Compound, Symmetry, Method, Harmonic mean of the directional hole effective masses [m0]
Janus SnSSe, P3m1, r2SCAN+D3(BJ), 0.669